First-principles data

HNMe2 adsorbed on diamond(111), with one H on each top C atom, coverage 1.14 per nm², intact; r²SCAN+rVV10; minimum nonbonded N(ads)···H(surf) distance 2.69 Å